barium lanthanum oxide (Ba3LaO4) (I4/mmm, #139) by SevenNet-l3i5 (machine-learned potential) (remark: without LO-TO splitting) -> highest-frequency Γ mode without LO–TO splitting 313 cm^-1